First-principles data

At the DFT (PBE) level, orthorhombic K2LiAs [Cmcm] shows a bulk modulus of 16 GPa.
According to r2SCAN meta-GGA, vanadium at the Ti position in orthorhombic TiTaSi4 [F222] (1 in 6) has a substitution energy of 0.7 eV.
At the DFT (PBE) level, tetragonal ordered Zn0.5Cd0.5O(110) surface [P4/mmm] (6.9 Å film) shows a density of states within about 0.2 eV of the Fermi level of 0.055 states/eV per atom.
According to DFT-LDA, a neutral O vacancy (next to 1 Nb) in ScPb2NbO6 [Amm2] (30-atom cell, from the pure elements) has a formation energy of 5.7 eV.
According to revPBE, rhombohedral Si2CGe(11-20) surface [R3m] (10.0 Å film) has a work function of 4.3 eV.
At the vdW-DF-cx level, an atomically thin sheet of rhombohedral GeSb2Se4 [R3m] (1 layer) (remark: doubtful) shows an ionization potential of 5.7 eV.
According to PET-MAD-S 1.6 (machine-learned potential), the (11-20) surface of CuInSSe [P3m1] (6.0 Å film) has a surface energy of 0.4 J/m2.
According to HSE06@PBE, trigonal YIn2N3 [P-3m1] has a computed band gap of 1.9 eV.
At the DFT (PBE) level, Mn at the Ti position in tetragonal TiHfCN [P4/mmm] (1 in 8) (remark: doubtful) shows a density of states within about 0.4 eV of the Fermi level of 0.343 states/eV per atom.
At the PET-MAD-S 1.6 (machine-learned potential) level, cubic CdF2(111) surface (6.3 Å film) shows a surface energy of 0.5 J/m2.
According to DFT (PBEsol), orthorhombic ordered Cd0.8Zn0.2S0.6Se0.4 [Imm2] has a lowest optical phonon at the zone centre (negative if imaginary) of 36.64 cm⁻¹.
At the GFN1-xTB (tight binding) level, triclinic ordered Sn0.375Si0.625 [P1] shows a volume of 25 Å³/atom.
According to r2SCAN meta-GGA, rhombohedral CoAl(10-10) surface [R-3m] (4.6 Å film) (remark: doubtful: it includes the strain energy of another functional's geometry) has a surface energy of 1.6 J/m2.
At the DFT (PBEsol) level, YScTa2Ga4As4 [C222] shows a formation energy of -0.4 eV/atom.
According to r²SCAN+rVV10, B substituting for C (next to 3 Hf and 3 W) in Hf3WAl2C2 [P3m1] (1 in 8) (remark: doubtful: it includes the strain energy of another functional's geometry) has a substitution energy of 0.2 eV.
At the HSE06@PBE level, monoclinic Ta2O5(001) surface [C2/m] (3.4 Å film) shows an electron affinity of 3.6 eV. When Ta2O5 (phase not stated) is measured, the electron affinity is 3.3 eV.
According to MS2, a neutral Ge vacancy in Si7Ge [P-43m] (32-atom cell, Ge-rich) (remark: doubtful: it includes the strain energy of another functional's geometry) has a formation energy of 4.6 eV.
At the HSE06 hybrid DFT level, chalcopyrite CuInS2(110) surface (5.8 Å film) shows a computed smallest direct gap of 2.045 eV. Measurements on bulk CuInS2 (chalcopyrite, I-42d) find a band gap of 1.5 eV.
According to r2SCAN meta-GGA, rock-salt InN(001) surface [Fm-3m] (11.6 Å film) has a density of states within about 0.2 eV of the Fermi level of 0.103 states/eV per atom.
At the PBE+D3(BJ) level, 10H-PbI2 shows a formation energy of -0.9 eV/atom. When PbI2 (P-3m1) is measured, the formation enthalpy is -175.48 kJ/mol (298 K).
At the DFT-LDA level, a neutral H vacancy in rhombohedral CsCaH3 [R-3m] (under -1% of biaxial strain in the (111) plane (on the ordered crystal's own axes), 45-atom cell) shows a net spin moment of the cell of 1 μB and a largest spin moment on one atom of 0.032 μB.
According to DFT-LDA, cubic CaB6(110) surface [Pm-3m] (11.7 Å film) has a work function of 5.2 eV. As measured, CaB6 (Pm-3m) has a work function of 2.9 eV (thermionic).
At the DFT (PBEsol) level, B1 ZnO(110) surface (6.0 Å film) shows an electron affinity of 5.2 eV. As measured, ZnO (P63mc) has an electron affinity of 4.2 eV (approximate value).
At the HSE06 hybrid DFT level, InGaZnO4 [R3m] shows a computed smallest direct gap of 3.099 eV. When InGaZnO4 (R-3m) is measured, the band gap is 3.5 eV (single crystal).
At the r2SCAN meta-GGA level, an atomically thin sheet of Zr3Se2S4 shows a hole mass (harmonic mean over directions) of 0.266 m_e.
According to r2SCAN meta-GGA, a neutral Li interstitial defect in trigonal CdZn5O6 [P3m1] (36-atom cell) has a computed widest gap near the Fermi level of 0.217 eV and a computed gap between filled and empty levels of 0.000 eV.
According to DFT (PBEsol), a neutral C antisite on the Si site (site 1 of 2) in trigonal Ge5Si2C [P3m1] (32-atom cell) has a density of states within about 0.4 eV of the Fermi level of 0.132 states/eV per atom.
At the DFT (PBE) level, trigonal LuSc2N3(10-10) surface [P-3m1] (11.2 Å film) shows a density of states within about 0.2 eV of the Fermi level of 0.224 states/eV per atom.
According to PET-OMAD-S (machine-learned potential), an atomically thin sheet of rhombohedral PbSnGeTe4 [R3m] (1 layer) (remark: doubtful: it includes the strain energy of another functional's geometry) has a formation energy of -0.1 eV/atom.
At the PET-OMat-S (machine-learned potential) level, trigonal Mg2SnS3 [P-3m1] shows a volume of 20 Å³/atom.
At the vdW-DF-cx level, a neutral P vacancy (next to 3 Al and 3 In) in trigonal In2AlP3 [P-3m1] (24-atom cell, from the pure elements) (remark: doubtful: it includes the strain energy of another functional's geometry) shows a formation energy of 0.6 eV.
According to DFT (PBEsol), the (100) surface of LaCuOSe [P4/nmm] (6.0 Å film) has an electron affinity of 2.3 eV.